[DFT-PBEsol] TaRuCoMg [F-43m]: electronic DOS in a window of about ±0.2 eV centered on the Fermi energy = 0.183 states/eV per atom, average vF = 3.779 10⁵ m/s, Voigt–Reuss–Hill shear modulus = 104.3 GPa, E_VRH = 267.1 GPa, C11 = 341.8 GPa, C12 = 134.3 GPa